DFT results

We ran r²SCAN with half a core hole on an O atom (neighbours Ga at 1.87 Å (which has 5 O), Zn at 1.87 Å (3 O), Zn at 1.93 Å (4 O)) in a-Ga-Zn-O (cation ratio Ga:Zn = 2:1) (quenched sample no. 2, free of defects, convolved with a 1 eV broadening function, energies calibrated on the observed peak of ZnO) (remark: such values missed their lab check; a learned potential made the glass) and found that its position of the 5th of 5 absorption peaks at the O K edge is 547.1 eV.